LAK on r2SCAN geometries gives a Ga atom (neighbours O at 1.78, 1.79 and 1.90 Å; nearest metal In at 2.93 Å; 1.79 Å from the defect) at an O vacancy (charge +1; the missing O was bonded to 1 In and 2 Ga; nearest metals In at 1.5 Å, Ga at 1.8 Å, Ga at 3.5 Å, Ga at 3.5 Å and In at 3.5 Å) in a-In-Ga-O (cation ratio In:Ga = 1:1) (remark: a learned potential made the glass; this form is never the stable one in HSE06) a spin-up minus spin-down s-electron count in the atomic PAW sphere of 0.028 electrons, a l = 1 projected spin population in the atom's PAW augmentation sphere of 0.060 electrons and a d-projected spin population within the atomic PAW sphere of 0.016 electrons.
HSE06 on r2SCAN geometries gives a Ga atom (neighbours O at 1.86, 1.92, 1.92, 2.04 and 2.13 Å; nearest metal Zn at 3.02 Å; 4.85 Å from the defect) at an O vacancy (charge +1; the missing O was bonded to 3 Ga; nearest metals Ga at 1.6 Å, Ga at 2.7 Å, Ga at 2.8 Å, Ga at 3.1 Å and Ga at 3.4 Å) in a-Ga-Zn-O (cation ratio Ga:Zn = 5:1) (remark: a learned potential made the glass; this form is never the stable one in HSE06) a spin-up minus spin-down s-electron count in the atomic PAW sphere of 0.003 electrons, a l = 1 projected spin population in the atom's PAW augmentation sphere of 0.002 electrons and a d-projected spin population within the atomic PAW sphere of 0.001 electrons.
HSE06 on r2SCAN geometries predicts that an O atom (neighbours Ga at 1.82 Å (which has 4 O), In at 2.21 Å (4 O), In at 2.24 Å (6 O); 4.9 Å from the defect) at an O vacancy holding one H (charge 0; as H on metal; the missing O was bonded to 1 In and 2 Ga; nearest metals Ga at 1.9 Å, Ga at 1.9 Å, Zn at 3.0 Å, Ga at 3.1 Å and Ga at 3.2 Å) in amorphous In-Ga-Zn oxide (In:Ga:Zn = 1:2:1) (remark: a learned potential made the glass; this form is never the stable one in HSE06) has a spin-up minus spin-down s-electron count in the atomic PAW sphere of 0.007 electrons and a l = 1 projected spin population in the atom's PAW augmentation sphere of 0.048 electrons.
r2SCAN gives an In atom (neighbours O at 2.06, 2.08, 2.09, 2.12 and 2.17 Å; nearest metal Ga at 3.13 Å; 4.52 Å from the defect) at an O vacancy (charge +1; the missing O was bonded to 3 Ga; nearest metals Ga at 1.7 Å, Ga at 2.7 Å, Ga at 2.7 Å, Ga at 3.2 Å and Ga at 3.3 Å) in amorphous In-Ga oxide (In:Ga = 1:5) (remark: a learned potential made the glass; this form is never the stable one in HSE06) a spin-up minus spin-down s-electron count in the atomic PAW sphere of 0.008 electrons, a l = 1 projected spin population in the atom's PAW augmentation sphere of 0.004 electrons and a d-projected spin population within the atomic PAW sphere of 0.001 electrons.